{"compound": "MnAsSe4", "system": "sheet", "method": "r²SCAN", "work function [eV]": 5.54}
{"compound": "orthorhombic IrWO5", "space_group": "Amm2, No. 38", "method": "GGA-PBEsol", "density of states within about 0.4 eV of the Fermi level [states/eV per atom]": 0.274}
{"compound": "trigonal CoAg2Cu3 (10-10)", "space_group": "P-3m1, No. 164", "system": "6.9 Å thick", "method": "r²SCAN", "work function [eV]": 4.38}
{"compound": "Cu2CdSnS2Se2", "space_group": "Fmm2", "system": "P substituting for Se, 1 in 8", "method": "r²SCAN", "substitution energy [eV]": 1.01}
{"compound": "tetragonal AgCu2Al2 (101)", "space_group": "P4/mbm, No. 127", "system": "10.3 Å thick", "method": "HISS", "work function [eV]": 4.64}
{"compound": "CaLaYAg", "space_group": "P4mm", "method": "GAM", "remark": "doubtful", "mean Fermi velocity [10⁵ m/s]": 1.823}
{"compound": "cubic ZrPtCuAl", "space_group": "F-43m, No. 216", "method": "PET-OMAD-S (machine-learned potential)", "volume [Å³/atom]": 15.7}
{"compound": "stannite copper cadmium tin selenide", "system": "Ru substituting for Sn (Ru_{Sn}), site fraction 1/4", "method": "LDA", "net spin moment of the cell [μB]": 0.010, "largest spin moment on one atom [μB]": 0.001}
{"compound": "orthorhombic BaSr3S4", "space_group": "Cmmm, No. 65", "system": "P substituting for S (P_{S}) (next to 1 Ba and 5 Sr), site fraction 1/16", "method": "AM05", "net spin moment of the cell [μB]": 1, "largest spin moment on one atom [μB]": 0.712}
{"compound": "monoclinic Ga4BNP4", "space_group": "Cm, No. 8", "method": "HSE06", "energy of formation [eV/atom]": -0.32}
{"compound": "InAl4P4Sb", "space_group": "R3m", "system": "neutral P-on-In antisite, 40-atom cell, from the pure elements", "method": "GGA-PBEsol", "defect formation energy [eV]": 1.73}
{"compound": "tetragonal Ti2RuNiSb2 (110)", "space_group": "I-42d, No. 122", "system": "10.6 Å thick", "method": "r²SCAN", "mean distance to the nearest neighbour [Å]": 2.488, "distance between the film's outermost nuclei [Å]": 9.025, "shortest distance between two atoms [Å]": 2.341}
{"compound": "orthorhombic BaSr3O4", "space_group": "Cmmm, No. 65", "system": "Pb substituting for Ba (Pb_{Ba}), site fraction 1/4", "method": "optB88-vdW", "remark": "doubtful: it includes the strain energy of another functional's geometry", "substitution energy [eV]": 2.96}
{"compound": "rhombohedral Mo2CoNiSi2", "space_group": "R3m, No. 160", "system": "Sb substituting for Si (Sb_{Si}) (4-fold site), site fraction 1/8", "method": "r²SCAN+rVV10+SOC", "remark": "doubtful: it includes the strain energy of another functional's geometry", "substitution energy [eV]": 0.92}
{"compound": "monoclinic Hf2TaSn2Se10", "space_group": "C2/m, No. 12", "system": "neutral Se monovacancy (V_{Se}) (next to 2 Hf and 1 Sn), 45-atom supercell", "method": "rVV10", "remark": "doubtful: the cells may differ in a second way, such as a distortion that only some of them made, so their differences needn't come from the stated change", "density of states within about 0.4 eV of the Fermi level [states/eV per atom]": 0.231}
{"compound": "orthorhombic silver sulphide (Ag2S)", "space_group": "P212121, No. 19", "system": "(001) surface plane, 10.6 Å thick", "method": "r²SCAN", "surface energy [J/m2]": 0.45}